Simulation summary

With SevenNet-0 (machine-learned potential), we obtain for ordered Ta0.5Nb0.5N [P3m1] (remark: without LO-TO splitting) a highest phonon wavenumber at q = 0 (without LO–TO splitting) of 641 cm^-1.